Sn2InAl3O8 in Cm / SCAN (remark: doubtful: it includes the strain energy of another functional's geometry) / formation energy per atom: -2.4 eV/atom
ordered Ga0.5AlIn0.5O3 in R3, +2.25% shear strain between [1-100] and [0001] / r2SCAN meta-GGA (remark: doubtful: the differences between the cells may be largely numerical noise or rounding) / electron band mass: 0.32 m_0